tetragonal silver plutonium chloride (Ag2PuCl6) in P4_2/mnm, tetragonal; r²SCAN+U; field gradient Vzz (Ag) 0.46 ×10²¹ V/m²; field gradient's asymmetry (Ag) 0.35
rhombohedral titanium tantalum niobium carbide (Ti2Ta2NbC5) in R3m, rhombohedral; DFT (r2SCAN); wavelength (dip in reflectance) 550 nm; reflectance (dip in reflectance) 35 %
Y5Sn2Si2 in Cmce; DFT (r2SCAN); mean Bader basin volume (Y) 17.4 Å³; mean Bader basin volume (Sn) 41.8 Å³; mean Bader basin volume (Si) 32.1 Å³
tetragonal samarium nickel germanide (SmNi2Ge2) in I4/mmm, tetragonal; DFT (r2SCAN); states at the Fermi level per eV per atom of its element (Sm 5d) 0.70; states at the Fermi level per eV per atom of its element (Ni 3d) 0.80; states at the Fermi level per eV per atom of its element (Ge 4s) 0.040; states at the Fermi level per eV per atom of its element (Ge 4p) 0.32